Computed values

Crystal & Space group & Case & Functional & Result \\
\hline
ordered Al0.5Ga0.5As & #8 & - & DFT-PBEsol & E − E(Pm ordering) -0.129 meV per atom \\
NbMo3S8 & #44 & +1% biaxial strain in the (001) plane, other dimensions held & GFN1-xTB (tight binding) & density of electronic states g(E) within roughly 0.4 eV on either side of the Fermi level 0.330 states/eV per atom \\